Zr2CuSi2 (C2/m), (101) surface | r²SCAN | work function 3.95 eV
Hf<sub>2</sub>CuGe<sub>2</sub> (C2/m, #12) | r²SCAN | net moment 0.00 μB/atom